First-principles data

crystal & symmetry & theory & result \\
\hline
La$_2$AcO$_4$Br & P4/mmm, #123 & r2SCAN & calculated energy band gap 3.15 eV \\
RhPt$_2$ & Immm, #71 & r2SCAN & shortest Pt–Pt distance 2.73 Å; shortest Rh–Rh distance 2.76 Å \\
Y$_3$GaAl$_2$ & P$\bar{3}$m1, #164 & r2SCAN & unscreened free-carrier plasma energy ħω_p 3.83 eV; lowest principal unscreened plasma frequency 3.67 eV; first (lowest) plasmon energy 13.68 eV; Q$_{LSP}$ (−ε′/ε″) at 633 nm 0.07; fraction of incident sunlight absorbed by an opaque specimen 41 %; visible transmittance T$_{vis}$ at a film thickness of 10 nm 16 % \\
YHg$_2$ & P6/mmm, #191 & r2SCAN & volume-specific absorption cross-section σ$_{abs}$/V of a small sphere in H₂O (400–700 nm) 18 μm²/μm³; volume-specific absorption cross-section σ$_{abs}$/V of a small sphere in H₂O (700–1350 nm) 6.3 μm²/μm³ \\
RbLi₂CeI₆ & R3 & r²SCAN+U & ⟨V$_{Bader}$⟩(Rb) 30.0 Å^3; ⟨V$_{Bader}$⟩(Li) 4.6 Å^3; ⟨V$_{Bader}$⟩(Ce) 23.2 Å^3; ⟨V$_{Bader}$⟩(I) 55.6 Å^3 \\
CaNiCN & P4/nmm & r2SCAN & absorptive part ε$_2$ of the interband dielectric function averaged from 800 to 2500 nm 17 \\
Tl2HgCl2 & Cmcm & r²SCAN+rVV10 & Tl 6s electron count per atom (filled states) 1.9; thallium 6s band centre (filled states only, valence band top at zero) -4.65 eV; Tl 6p electron count per atom (filled states) 0.9; Hg 5d electron count per atom (filled states) 10; mercury 5d band centre (filled states only, valence band top at zero) -6.01 eV; Cl 3p electron count per atom (filled states) 5.4 \\
BaAg$_2$Au$_9$ & R$\bar{3}$m, #166 & r2SCAN & density of states at the Fermi energy 0.27 per eV per atom \\